Simulation summary

FeTeSe (Pmn2₁, No. 31) by LDA → energy of mixing from FeTe2 and FeSe2 in the Pnnm structure 34.60 meV/atom
Fe₂Te₃Se (Pm, No. 6) by rSCAN (remark: doubtful: it includes the strain energy of another functional's geometry) → energy of mixing from FeTe2 and FeSe2 in the Pnnm structure 30.90 meV/atom